DFT results

With DFT-LDA, we obtain for a (110)-oriented cubic Li1 Nb1 Os1 Sn1 surface (F-43m) (t_film = 13.4 Å) a workfunction of 4.2 eV.
Calculations on the (11-20) surface of ScZn2 (P6/mmm) (4.3 Å film) with DFT (PBEsol) yield a workfunction of 4.0 eV.
With DFT-LDA, we obtain for the (11-20) surface of GaB2P2Sb (P3m1) (5.4 Å film) a workfunction of 5.2 eV.
With r2SCAN meta-GGA, we obtain for a (010)-oriented orthorhombic Al1 Co1 Nb1 surface (Pnma) (t_film = 7.7 Å) a workfunction of 4.6 eV.
Calculations on a (11-20)-oriented trigonal Co1 Mo1 Ni1 surface (P3m1) (t_film = 6.5 Å) with TM (remark: doubtful) yield a workfunction of 4.3 eV.
Calculations on a (100)-oriented monoclinic B2 C1 S3 Zr6 surface (C2/m) (t_film = 22.5 Å) with WC yield a workfunction of 3.5 eV.
With r2SCAN meta-GGA, we obtain for a (001)-oriented film of Cu5 Pt6 Sb1 (~12 Å thick, indexed on the ordered crystal's axes, outermost Cu replaced by Ni) (remark: doubtful) a workfunction of 5.2 eV.
Calculations on a (110)-oriented cubic Ir1 Rh1 Sn1 Zn1 surface (F-43m) (t_film = 4.4 Å) with r2SCAN meta-GGA yield a workfunction of 4.8 eV.
With BEEF-vdW, we obtain for a (010)-oriented monoclinic Au3 Mg1 Zn4 surface (C2/m) (t_film = 7.3 Å) a workfunction of 4.2 eV.
With DFT (PBEsol), we obtain for a (001)-oriented film of Cd1 Se5 Sn4 (t_film ≈ 15 Å, surface ∥ parent {100}_cubic, outermost Se → Te) (remark: doubtful) a workfunction of 4.1 eV.
With r2SCAN meta-GGA, we obtain for a (111)-oriented cubic Sb1 Ti3 surface (Pm-3m) (t_film = 7.1 Å) a workfunction of 4.0 eV.
With DFT (PBEsol), we obtain for a (100) film of SrAg2GaSi (about 9 Å thick (on the ordered crystal's own axes), with Zn for the outermost Ag) a workfunction of 3.6 eV.
With DFT (PBEsol), we obtain for a (001)-oriented film of Ni1 Pd1 (t_film ≈ 9 Å, surface ∥ parent {311}_cubic, outermost Pd → Cu) a workfunction of 4.8 eV.
With MS-B86bl, we obtain for a (110)-oriented tetragonal Al2 Cu1 Ni3 surface (P4/mmm) (t_film = 4.1 Å) a workfunction of 4.6 eV.
Calculations on a (001)-oriented film of Ag2 Ba3 Sn2 (~8 Å thick, indexed on the ordered crystal's axes, outermost Sn replaced by Si) with HSE06 hybrid DFT yield a workfunction of 2.2 eV.
With DFT (PBEsol), we obtain for a (11-20)-oriented rhombohedral Ca3 La2 surface (R-3m) (t_film = 7.5 Å) a workfunction of 2.8 eV.